Simulation summary

compound	symmetry	case	method	mean transverse strain ε_trans [%]
tetragonal CdBaAsF	P4/nmm	-0.75% uniaxial strain along [001]	PBEsol	0.204
trigonal Bi4As2Se3	P-3m1	-0.75% uniaxial strain along [1-100]	HSE06+D3	0.242
LaFeSi3	I4mm	-3% uniaxial strain along [110]	r²SCAN	0.680
rhombohedral Ga5In2PSb6	R3m	+1.2% uniaxial strain along [0001]	r²SCAN	-0.246